hydroxylated monoclinic HfO2(-111), with 2.3 terminal OH and 2.3 bridging OH per nm², surface Hf atom (bonded to 5 O, and to O of the adsorbate; 1.5 Å below the adsorbate-free surface's top heavy atom) beside intact adsorbed MeCHO, coverage 0.76 per nm² / PBEsol ΔSCF on r²SCAN+rVV10 geometries (remark: its lab check passed, but had no case like this; its calibration, in a metal, may not carry over; a bond of the surface opens; less sure for a transition metal in a compound) / Hf 4f7/2 core-level binding energy (CLBE, from the surface's pre-adsorption vacuum level, aligned to one measured peak): 20.86 eV